Computed values

According to DFT-LDA, Pca2₁ Hf<sub>0.5</sub>Zr<sub>0.5</sub>O<sub>2</sub> with 3.12% Ba on cation sites, compensated by vacancies on 1.56% of O sites (film orientation (001), -1% biaxial strain, single quasi-random Zr<sub>16</sub>Hf<sub>15</sub>BaO<sub>63</sub> supercell, lowest unconstrained path located for switching 32 formula units) (remark: not checked against measurements) has a switching barrier of 33.0 meV per formula unit.
According to r²SCAN, polar orthorhombic (Pca21) HfO2 with Pr on 12.5% of the cation sites and compensating vacancies on 3.12% of the O sites (stress-free, one quasi-random Hf28Pr4O62 cell, uniform polarization reversal with oxygen crossing the cation planes, through Pbcm) (remark: not checked against measurements; the polar phase is strongly distorted; includes an atom's hop to another site) has a switching barrier of 194.7 meV per formula unit, an energy of the reversed state relative to the start, with the dopants left in place of 24.6 meV per formula unit and a spontaneous polarization (half the charge switched along c) of 74.9 μC/cm².
At the r²SCAN+rVV10 level, polar orthorhombic (Pca21) ZrO2 with Sr on 6.25% of the cation sites and W on 6.25% of the cation sites (stress-free, one quasi-random Zr28Sr2W2O64 cell, lowest unconstrained path found for polarization reversal in 32 formula units) (remark: not checked against measurements; its saddle is one of uniform reversal) shows a switching barrier of 6.8 meV per formula unit.
At the HSE06 on r²SCAN+rVV10 geometries level, wurtzite AlN with Mg on 12.5% of the cation sites and compensating vacancies on 4.17% of the N sites (stress-free, one quasi-random Al42Mg6N46 cell, uniform polarization reversal through the layered hexagonal structure) (remark: not checked against measurements) shows a switching barrier of 148.8 meV per formula unit.
According to DFT-LDA, wurtzite AlN with Mg on 16.7% of the cation sites and Ti on 16.7% of the cation sites ((0001) film at -2% biaxial strain, one quasi-random Al32Mg8Ti8N48 cell, uniform polarization reversal through the layered hexagonal structure) (remark: not checked against measurements) has a switching barrier of 372.8 meV per formula unit, an energy of the reversed state relative to the start, with the dopants left in place of -1.3 meV per formula unit and a spontaneous polarization (half the charge switched along c) of 136.2 μC/cm².
According to HSE06 on r²SCAN+rVV10 geometries, polar o-ZrO<sub>2</sub> with 12.5% of the cations replaced by Ce (film orientation (111), -2% biaxial strain, single quasi-random Zr<sub>28</sub>Ce<sub>4</sub>O<sub>64</sub> supercell, lowest unconstrained path located for switching 32 formula units) (remark: not checked against measurements) has a switching barrier of 8.1 meV per formula unit.
According to GGA-PBEsol, wurtzite GaN alloyed with Sr and Ge at 16.7% and 16.7% of the cation sites, respectively (zero stress, single Ga<sub>32</sub>Sr<sub>8</sub>Ge<sub>8</sub>N<sub>48</sub> SQS, homogeneous polarization switching via the nonpolar h-BN-like phase) (remark: not checked against measurements) has a switching barrier of 406.1 meV per formula unit, an energy of the reversed state relative to the start, with the dopants left in place of -4.9 meV per formula unit and a spontaneous polarization (half the charge switched along c) of 122.4 μC/cm².
At the HSE06 on r²SCAN+rVV10 geometries level, Pca2₁ Hf<sub>0.5</sub>Zr<sub>0.5</sub>O<sub>2</sub> with 6.25% Lu on cation sites, compensated by vacancies on 1.56% of O sites (film orientation (001), 0% biaxial strain, single quasi-random Hf<sub>15</sub>Zr<sub>15</sub>Lu<sub>2</sub>O<sub>63</sub> supercell, lowest unconstrained path located for switching 32 formula units) (remark: not checked against measurements; the path passes a structure below both polar states) shows a switching barrier of 34.7 meV per formula unit.
At the GGA-PBEsol level, polar orthorhombic (Pca21) ZrO2 with Nd on 6.25% of the cation sites and compensating vacancies on 1.56% of the O sites ((001) film at 0% biaxial strain, one quasi-random Zr30Nd2O63 cell, lowest unconstrained path found for polarization reversal in 32 formula units) (remark: not checked against measurements) shows a switching barrier of 22.7 meV per formula unit.
According to GGA-PBEsol, wurtzite ZnO with Be on 25% of the cation sites ((0001) film at -2% biaxial strain, one quasi-random Zn36Be12O48 cell, uniform polarization reversal through the layered hexagonal structure) (remark: not checked against measurements) has a switching barrier of 275.9 meV per formula unit, an energy of the reversed state relative to the start, with the dopants left in place of -3.3 meV per formula unit and a spontaneous polarization (half the charge switched along c) of 100.9 μC/cm².
At the GGA-PBEsol level, polar o-Hf<sub>0.75</sub>Zr<sub>0.25</sub>O<sub>2</sub> with 3.12% of the cations replaced by Ti (σ = 0, Hf<sub>23</sub>Zr<sub>8</sub>TiO<sub>64</sub> SQS (one configuration), lowest path found for P reversal of 32 f.u., no constraint on the path) (remark: not checked against measurements) shows a switching barrier of 56.4 meV per formula unit.
According to HSE06 on r²SCAN+rVV10 geometries, Pca2₁ HfO<sub>2</sub> with 6.25% Sr on cation sites, compensated by vacancies on 3.12% of O sites (film orientation (001), 0% biaxial strain, single quasi-random Hf<sub>30</sub>Sr<sub>2</sub>O<sub>62</sub> supercell, lowest unconstrained path located for switching 32 formula units) (remark: not checked against measurements) has a switching barrier of 30.0 meV per formula unit.
At the r²SCAN+rVV10 level, Hf<sub>0.5</sub>Zr<sub>0.5</sub>O<sub>2</sub> (polar orthorhombic, No. 29) doped with Al and Ta on 6.25% and 6.25% of the cation sites respectively (film orientation (001), -2% biaxial strain, single quasi-random Hf<sub>14</sub>Zr<sub>14</sub>Al<sub>2</sub>Ta<sub>2</sub>O<sub>64</sub> supercell, lowest unconstrained path located for switching 32 formula units) (remark: not checked against measurements; the path passes a structure below both polar states) shows a switching barrier of 35.4 meV per formula unit.
According to GGA-PBEsol, wurtzite GaN alloyed with Mg and Hf at 16.7% and 16.7% of the cation sites, respectively (ε = -2% (biaxial), (0001) film, Ga<sub>32</sub>Mg<sub>8</sub>Hf<sub>8</sub>N<sub>48</sub> SQS supercell, collective wurtzite-to-wurtzite inversion via the layered-hexagonal geometry) (remark: not checked against measurements) has a switching barrier of 438.7 meV per formula unit, an energy of the reversed state relative to the start, with the dopants left in place of -1.2 meV per formula unit and a spontaneous polarization (half the charge switched along c) of 130.2 μC/cm².
According to DFT-LDA, HfO<sub>2</sub> (polar orthorhombic, No. 29) doped with Al and Mo on 12.5% and 6.25% of the cation sites respectively (zero stress, single Hf<sub>26</sub>Al<sub>4</sub>Mo<sub>2</sub>O<sub>64</sub> SQS, homogeneous polarization switching via the tetragonal phase) (remark: not checked against measurements; the tetragonal structure is distorted) has a switching barrier of 27.3 meV per formula unit, an energy of the reversed state relative to the start, with the dopants left in place of -13.8 meV per formula unit and a spontaneous polarization (half the charge switched along c) of 47.2 μC/cm².
According to HSE06 on r²SCAN+rVV10 geometries, Pca2₁ HfO<sub>2</sub> with 6.25% Ca on cation sites, compensated by vacancies on 3.12% of O sites (film orientation (111), 0% biaxial strain, single quasi-random Hf<sub>30</sub>Ca<sub>2</sub>O<sub>62</sub> supercell, lowest unconstrained path located for switching 32 formula units) (remark: not checked against measurements) has a switching barrier of 36.2 meV per formula unit.
At the DFT-LDA level, Pca2₁ Hf<sub>0.5</sub>Zr<sub>0.5</sub>O<sub>2</sub> with 12.5% Eu on cation sites, compensated by vacancies on 3.12% of O sites (zero external stress, single Hf<sub>14</sub>Zr<sub>14</sub>Eu<sub>4</sub>O<sub>62</sub> SQS cell, concerted ferroelectric switching by O migration across the cation layers via Pbcm) (remark: not checked against measurements) shows a switching barrier of 161.3 meV per formula unit, an energy of the reversed state relative to the start, with the dopants left in place of 25.4 meV per formula unit and a spontaneous polarization (half the charge switched along c) of 71.1 μC/cm².
At the GGA-PBEsol level, polar orthorhombic (Pca21) ZrO2 with N on 3.12% of the anion sites and compensating vacancies on 1.56% of the O sites ((001) film at -2% biaxial strain, Zr32O61N2 cell, uniform polarization reversal through the tetragonal structure) (remark: not checked against measurements) shows a switching barrier of 31.9 meV per formula unit, an energy of the reversed state relative to the start, with the dopants left in place of 13.0 meV per formula unit and a spontaneous polarization (half the charge switched along c) of 55.6 μC/cm².
At the r²SCAN+rVV10 level, polar orthorhombic (Pca21) Hf0.5Zr0.5O2 with Ce on 12.5% of the cation sites ((111) film at +2% biaxial strain, one quasi-random Hf14Zr14Ce4O64 cell, uniform polarization reversal with the polar and spacer layers swapping roles) (remark: not checked against measurements; the band's highest image may be no saddle; another path to the same state is lower) shows a switching barrier of 60.9 meV per formula unit.
At the r²SCAN level, Hf<sub>0.5</sub>Zr<sub>0.5</sub>O<sub>2</sub> (polar orthorhombic, No. 29) doped with Mg and W on 3.12% and 3.12% of the cation sites respectively (mechanically free, single SQS configuration Hf<sub>15</sub>Zr<sub>15</sub>MgWO<sub>64</sub>, uniform polarization flip, spacer layers turn polar and polar layers turn into spacers) (remark: not checked against measurements; another path to the same state is lower) shows a switching barrier of 49.0 meV per formula unit.
At the DFT-LDA level, polar orthorhombic (Pca21) HfO2 with La on 6.25% of the cation sites and compensating vacancies on 1.56% of the O sites, with the dopants filling adjacent cation planes in turn, normal to the polar phase's b axis (stress-free, Hf30La2O63 cell, lowest unconstrained path found for polarization reversal in 32 formula units) (remark: not checked against measurements) shows a switching barrier of 47.3 meV per formula unit.
At the r²SCAN+rVV10 level, Pca2₁ ZrO<sub>2</sub> with 6.25% Ca on cation sites, compensated by vacancies on 3.12% of O sites (film orientation (111), 0% biaxial strain, single quasi-random Zr<sub>30</sub>Ca<sub>2</sub>O<sub>62</sub> supercell, lowest unconstrained path located for switching 32 formula units) (remark: not checked against measurements; the polar phase is strongly distorted) shows a switching barrier of 57.8 meV per formula unit.
At the GGA-PBEsol level, polar orthorhombic (Pca21) HfO2 with Gd on 12.5% of the cation sites and compensating vacancies on 3.12% of the O sites ((111) film at 0% biaxial strain, one quasi-random Hf28Gd4O62 cell, uniform polarization reversal with the polar and spacer layers swapping roles) (remark: not checked against measurements) shows a switching barrier of 48.2 meV per formula unit, an energy of the reversed state relative to the start, with the dopants left in place of 44.2 meV per formula unit and a spontaneous polarization (half the charge switched along c) of 42.6 μC/cm².
At the r²SCAN+rVV10 level, Hf<sub>0.5</sub>Zr<sub>0.5</sub>O<sub>2</sub> (polar orthorhombic, No. 29) doped with Y and W on 6.25% and 3.12% of the cation sites respectively (zero external stress, single Zr<sub>15</sub>Hf<sub>14</sub>Y<sub>2</sub>WO<sub>64</sub> SQS cell, concerted ferroelectric switching by O migration across the cation layers via Pbcm) (remark: not checked against measurements) shows a switching barrier of 146.6 meV per formula unit, an energy of the reversed state relative to the start, with the dopants left in place of 1.7 meV per formula unit and a spontaneous polarization (half the charge switched along c) of 67.5 μC/cm².
At the DFT-LDA level, HfO<sub>2</sub> (polar orthorhombic, No. 29) doped with Sr and Ta on 3.12% and 6.25% of the cation sites respectively (zero stress, single Hf<sub>29</sub>Ta<sub>2</sub>SrO<sub>64</sub> SQS, homogeneous polarization switching via the tetragonal phase) (remark: not checked against measurements) shows a switching barrier of 66.0 meV per formula unit, an energy of the reversed state relative to the start, with the dopants left in place of -5.5 meV per formula unit and a spontaneous polarization (half the charge switched along c) of 56.7 μC/cm².
According to GGA-PBEsol, Pca2₁ Hf<sub>0.25</sub>Zr<sub>0.75</sub>O<sub>2</sub> with 6.25% Gd on cation sites, compensated by vacancies on 1.56% of O sites (zero stress, single Zr<sub>23</sub>Hf<sub>7</sub>Gd<sub>2</sub>O<sub>63</sub> SQS, homogeneous polarization switching via the tetragonal phase) (remark: not checked against measurements) has a switching barrier of 37.2 meV per formula unit, an energy of the reversed state relative to the start, with the dopants left in place of 17.8 meV per formula unit and a spontaneous polarization (half the charge switched along c) of 48.9 μC/cm².
According to DFT-LDA, wurtzite AlN with silicon substituted on 6.25% of cation sites and a compensating cation-vacancy concentration of 2.08% of cation sites (ε = -2% (biaxial), (0001) film, Al<sub>44</sub>Si<sub>3</sub>N<sub>48</sub> SQS supercell, collective wurtzite-to-wurtzite inversion via the layered-hexagonal geometry) (remark: not checked against measurements) has a switching barrier of 532.8 meV per formula unit, an energy of the reversed state relative to the start, with the dopants left in place of -0.2 meV per formula unit and a spontaneous polarization (half the charge switched along c) of 148.0 μC/cm².
At the r²SCAN+rVV10 level, HfO<sub>2</sub> (polar orthorhombic, No. 29) doped with Al and P on 3.12% and 3.12% of the cation sites respectively (zero external stress, single Hf<sub>30</sub>AlPO<sub>64</sub> SQS cell, concerted ferroelectric switching by O migration across the cation layers via Pbcm) (remark: not checked against measurements; a more distorted form of the stress-free polar phase is lower) shows a switching barrier of 163.4 meV per formula unit, an energy of the reversed state relative to the start, with the dopants left in place of -2.7 meV per formula unit and a spontaneous polarization (half the charge switched along c) of 77.3 μC/cm².
According to HSE06 on r²SCAN+rVV10 geometries, Pca2₁ HfO<sub>2</sub> with 6.25% Mg on cation sites, compensated by vacancies on 3.12% of O sites ((111) film with ε<sub>xx</sub> = ε<sub>yy</sub> = +2% in the film plane, one Hf<sub>30</sub>Mg<sub>2</sub>O<sub>62</sub> SQS supercell, all polar units switched together via the tetragonal phase) (remark: not checked against measurements; the tetragonal structure is distorted) has a switching barrier of 33.4 meV per formula unit.
At the r²SCAN+rVV10 level, wurtzite GaN containing 33.3 at.% lutetium relative to total cations (film orientation (0001), +1% biaxial strain, single quasi-random Ga<sub>32</sub>Lu<sub>16</sub>N<sub>48</sub> supercell, lowest unconstrained path located for switching 48 formula units) (remark: not checked against measurements) shows a switching barrier of 70.8 meV per formula unit.
At the r²SCAN+rVV10 level, Hf<sub>0.5</sub>Zr<sub>0.5</sub>O<sub>2</sub> (polar orthorhombic, No. 29) doped with Ge and Ce on 3.12% and 3.12% of the cation sites respectively (σ = 0, Hf<sub>15</sub>Zr<sub>15</sub>GeCeO<sub>64</sub> SQS (one configuration), lowest path found for P reversal of 32 f.u., no constraint on the path) (remark: not checked against measurements) shows a switching barrier of 29.3 meV per formula unit.
At the HSE06 on r²SCAN+rVV10 geometries level, the polar orthorhombic Pca21 phase of HfO<sub>2</sub> codoped with nitrogen on 3.12% and fluorine on 3.12% of the anion sites (Hf<sub>32</sub>O<sub>60</sub>N<sub>2</sub>F<sub>2</sub> cell at zero stress, coherent polarization reversal in which polar layers become spacers and vice versa) (remark: not checked against measurements; may be too low, as this method's own top may lie elsewhere; another path to the same state is lower) shows a switching barrier of 71.7 meV per formula unit.